First-principles data

According to LAK on r²SCAN geometries, an O atom (bonded to 2 Ga and 1 Zn; 3.63 Å from the defect) at an O vacancy holding one H (charge -1; as H on metal; the missing O was bonded to 2 In, 1 Ga and 1 Zn; nearest metals In at 1.9 Å, Ga at 1.9 Å, Zn at 2.0 Å, In at 2.7 Å and Ga at 3.6 Å) in InGaZnO4 quenched into the amorphous state at 270 K ps⁻¹ (remark: such values missed their lab check; a learned potential made the glass; it may ionize in a larger cell; metals trap two of the electrons, and in HSE06 such forms are almost never as stable as charge +1) has a ¹⁷O quadrupole coupling constant (C_Q) of 4.52 MHz.